Within derived from AMSET without the carriers' screening of phonons (r2SCAN's bands fitted to HSE06's, with spin-orbit coupling), and from the phonons' Boltzmann equation (r2SCAN+rVV10), PdBr2 (#58) (temperature: 300) is found to have a peak figure of merit with electrons at 600 K for the lattice scaled from 300 K of 0.59.